First-principles data

- ordered W0.75Mo0.25S2(0001) slab [P-6m2], outermost layer S, subsurface Mo, from the bulk band edges: HSE06 hybrid DFT electron affinity χ 4.2 eV
- K2PO3F(100) slab [Pnma], outermost layer K, subsurface F, from the bulk band edges: HSE06 hybrid DFT electron affinity χ -0.8 eV
- Ba2VS4(001) slab [P2_1/m], outermost layer Ba, subsurface S, from the bulk band edges: HSE06 hybrid DFT electron affinity χ 2.8 eV
- Ag3InGa2Se6(105) slab [I-4], outermost layer AgSe, subsurface Ag, from the bulk band edges: HSE06 hybrid DFT electron affinity χ 4.7 eV
- ordered Mg0.75Zn0.25O(01-15) slab [R-3m], outermost layer half a plane of Zn, subsurface O, from the bulk band edges: r2SCAN meta-GGA electron affinity χ 1.2 eV
- MgCdSe2 [P-4m2], (001) surface, ending in half a plane of Cd over Se, from the bulk band edges: HSE06 hybrid DFT electron affinity χ 3.9 eV
- Ca6GaN5(10-11) slab [P6_3/mcm], outermost layer CaN, subsurface Ca, from the bulk band edges: r2SCAN meta-GGA electron affinity χ 2.5 eV
- LaGaOSe2(100) slab [Pca2_1], outermost layer half a plane of O, subsurface Ga, from the bulk band edges: r2SCAN meta-GGA electron affinity χ 3.8 eV